Calculated properties

DFT-PBE predicts that CuCo2InO4 (space group C2/m) (+2% biaxial strain in the (001) plane, other dimensions held) has a density of states within about 0.2 eV of the Fermi level of 0.476 states/eV per atom, an energy relative to the unstrained cell of 9.409 meV/atom and a mean in-plane stress, positive in tension of 5.963 GPa.